Q: What does DFT-HSE06 give for Mg3Hg4Se2Te5 in R3m, no. 160 (at 4 gigapascals)?
A: The lattice parameter a is 4.410 Å, the unit-cell edge length c is 74.78 Å, the calculated density is 6.610 g/cc, the average distance from each atom to its closest neighbor is 2.667 Å, the shortest Mg nearest-neighbour distance is 2.520 Å and the longest Mg bond length in the first coordination shell is 2.732 Å.

Q: What does DFT-r2SCAN give for NiPdZn10 in Imm2 (+2.25% uniaxial strain along [010])?
A: The lattice parameter a is 8.086 Å, the unit-cell parameter b is 8.709 Å, the unit-cell edge length c is 4.632 Å, the calculated density is 8.338 g/cc, the average distance from each atom to its closest neighbor is 2.628 Å and the shortest Zn nearest-neighbour distance is 2.620 Å.